We ran transition-state theory on optB88-vdW//r2SCAN+rVV10 on the reaction GeH4 → GeH3* + H* (with the H going to the surface's O, opening one of the surface's Si-O bonds) on dried a-SiO<sub>2</sub> with strained, exposed Si sites and 1.4 free OH/nm² (1.45 nm² supercell, gas pressure 10 Pa) (remark: r2SCAN+rVV10 missed its lab check on sticking probabilities; one patch of a glass that a learned potential made; the slab has a lower form) and found that its log10 of the net turnover frequency in s⁻¹ at 150 °C, neglecting competing reactions is -9.0, its log10 of the net turnover frequency in s⁻¹ at 250 °C, neglecting competing reactions is -6.9, its log10 of the net turnover frequency in s⁻¹ at 350 °C, neglecting competing reactions is -5.4 and its log10 of the net turnover frequency in s⁻¹ at 450 °C, neglecting competing reactions is -4.5.

We ran transition-state theory on HSE06-D3(BJ)//r2SCAN+rVV10 on the reaction N-H* + MoO2Cl2 → N-MoO2Cl* + HCl at a full inhibitor layer of CF3COOH (bound by CF3COOH + NH2* → C2O2F3* + NH3; 3.4 per nm²), less one molecule per cell, on amorphous Si3N4 with 4.3 NH2 and 4.3 NH per nm² (1.16 nm² cell, gas at 10 Pa) (remark: not checked against measurements; its edge-sharing tetrahedra may be unusually reactive; one patch of a glass that a learned potential made; the slab has a lower form; with estimated vibrations) and found that its log10 of the net turnover frequency in s⁻¹ at 250 °C, neglecting competing reactions is -0.5, its log10 of the net turnover frequency in s⁻¹ at 400 °C, neglecting competing reactions is -0.6 and its log10 of the net turnover frequency in s⁻¹ at 550 °C, neglecting competing reactions is -0.6.